crystal, case, functional, remark, photon energy at which the O K-edge absorption cross section first reaches 0.25 Mb [eV], centre of gravity of the oxygen K-edge X-ray absorption spectrum over 528–548 eV [eV], oxygen K-edge absorption peak energy (1st of 2 peaks) [eV], energy of the 2nd of 2 peaks in the O K-edge XANES [eV]
amorphous In-Ga-Zn oxide (In:Ga:Zn = 2:1:2), "O atom (neighbours Zn at 1.96 Å (which has 4 O), In at 2.15 Å (5 O), In at 2.16 Å (6 O), In at 2.25 Å (6 O)), defect-free, quenched sample 4, 1 eV broadening, energy scale calibrated to ZnO's measured peak", r²SCAN with a full core hole, such values missed their lab check; a learned potential made the glass, 531.66, 538.37, 534.0, 538.3